CrIr3 [Pm-3m] (+1.5% uniaxial strain along [111], other dimensions held) was studied in OFR2, where its net magnetic moment equals 0.31 μB per atom. Ba3Ag2Bi4 [C2/m] was studied in HISS, where its density of states within about 0.2 eV of the Fermi level equals 0.136 states/eV per atom. Within LDA+U, monoclinic CuBiO2 [No. 11] is found to have a volume of 15.3 Å³ per atom. Within PBEsol, orthorhombic ordered NaSi0.75Ge0.25 [No. 25] is found to have a volume of 23.7 Å³ per atom.